{"formula": "tetragonal Rh₈Fe", "sg": "I4/mmm", "case": "under an applied pressure of 4 GPa", "xc": "DFT-PBEsol", "V/N [Å³/atom]": 13.1}
{"formula": "trigonal Ti₆In₂O", "sg": "P3̄m1", "case": "initial space group P3̄m1", "xc": "DFT (r2SCAN)", "density of states within about 0.2 eV of the Fermi energy [states/eV per atom]": 0.918}
{"formula": "tetragonal CoZn", "sg": "P4/mmm", "xc": "vdW-DF-cx+SOC", "density of states within about 0.2 eV of the Fermi energy [states/eV per atom]": 1.538, "largest local magnetic moment (spin contribution) [μB]": 1.115, "maximum absolute site-resolved orbital moment m_orb [μB]": 0.091}
{"formula": "cubic UCo₄Pb", "sg": "F4̄3m", "xc": "optB86b-vdW+SOC", "density of states within about 0.2 eV of the Fermi energy [states/eV per atom]": 1.161}